Calculated properties

## Sc2AuIn [P4/mmm], at 2 GPa
HSE06 results
mean density of states in a window of roughly ±0.2 eV centred on E$_{F}$: 0.387 states/eV per atom